Computed values

formula  space group  functional  remark  formation energy referenced to the Cmmm phases of Ba2SrTi3O9 and Ba2SrHf3O9 [meV/atom]
TiHf2SrBa2O9  Cmmm, orthorhombic  PBEsol  doubtful: the cell and its end members may not have kept one structure  5.345